Simulation summary

[B3PW91] CaInAlSe4 (I-4), -1% biaxial strain in the (100) plane: calculated minimum direct energy gap = 3.730 eV
[GFN1-xTB (tight binding)] ordered Ge0.875Si0.125 (P-4m2) (remark: doubtful: the gap is so narrow that the bands may be crossed or inverted): calculated minimum direct energy gap = 0.056 eV
[WC] Ba4Al6O12Se (I-43m): calculated minimum direct energy gap = 2.929 eV
[evGW@r2SCAN] TeAsI (P21/m), +1.2% isotropic strain within the (100) plane: calculated minimum direct energy gap = 1.438 eV
[r2SCAN0] C8H6O4S2W (P-1), at 2 GPa: calculated minimum direct energy gap = 3.186 eV
[DFT-PBEsol] NaLiV2Se3S (C2/m), -1.5% biaxial strain in the (001) plane: calculated minimum direct energy gap = 0.617 eV
[HSE06+D3(BJ)] V2S5 (Pmmn): calculated minimum direct energy gap = 1.446 eV, harmonic average of the effective mass of holes over crystal directions = 1.027 m0
[r2SCAN+rVV10] C2H6Br5SeTa (Cmc21), under biaxial strain of +1.6% in the (100) plane, other dimensions fixed: calculated minimum direct energy gap = 2.284 eV
[HSE06@PBE] alpha-AlF3 (R-3c): calculated minimum direct energy gap = 10.18 eV [observed: band gap = 11.0 eV (approximate value)]
[DFT-PBEsol] ordered Ta0.5Nb0.5N (Pc): calculated minimum direct energy gap = 0.714 eV
[HSE06+D3(BJ)] Li2TiBr6 (P-31m), on the lattice of Li2HfBr6: calculated minimum direct energy gap = 2.630 eV, harmonic average of the effective mass of holes over crystal directions = 0.995 m0
[DD-r2SCANH] BaGa2Se4 (Cccm): calculated minimum direct energy gap = 3.386 eV
[HSE06+D3] La2SnBr2 (R-3m): calculated minimum direct energy gap = 0.840 eV, harmonic average of the effective mass of holes over crystal directions = 0.549 m0
[DFT-HSE06] K3GaH2F4 (C2/m): calculated minimum direct energy gap = 7.217 eV
[DFT-HSE06] Sr2AsBr (R-3m): calculated minimum direct energy gap = 2.089 eV, harmonic average of the effective mass of holes over crystal directions = 0.651 m0, VRH shear modulus G = 17.54 GPa, polycrystalline Young's modulus (Hill) = 43.73 GPa, c11 = 60.91 GPa, c12 = 17.99 GPa
[GW (G₀W₀@HSE06)] Ag2Al2S3Te (C2), +1.6% uniaxial strain along [001]: calculated minimum direct energy gap = 3.054 eV